hybrid DFT (HSE06) predicts that the (10-11) surface of Ir2Pd3 (space group R-3m) (9.4 Å film) has a DOS within ~0.2 eV of EF of 0.851 states/eV per atom.

r2SCAN+rVV10 gives orthorhombic intermetallic MoRu2Ni(100) surface (space group Imm2) (8.1 Å thick film) a DOS within ~0.2 eV of EF of 1.127 states/eV per atom.

HISS predicts that the (10-10) surface of V2Fe (space group P-3m1) (14.0 Å film) has a DOS within ~0.2 eV of EF of 0.280 states/eV per atom.

HSEsol gives tetragonal barium iridium boride (BaIr2B2) (space group I4/mmm) a DOS within ~0.2 eV of EF of 0.164 states/eV per atom.